Calculated properties

H2O2 oxidation of the Si–H bond in Si(OSiH3)2(SiH3)-H in water in the presence of NH3 (cluster model of native oxide on Si) (stepwise oxidation mechanism, with 3 additional explicit waters, etchant as a preformed complex at 1 M) was studied in ωB97M-V/SMD//B3LYP-D4 (remark: this method missed its lab check; probably too high, as this functional overestimates saddles with a long O-O bond), where its electronic energy of the second transition state relative to the separated reactants (H-O forms, Si-H breaks, O-O breaks and H transfer) equals 11.6 kJ/mol.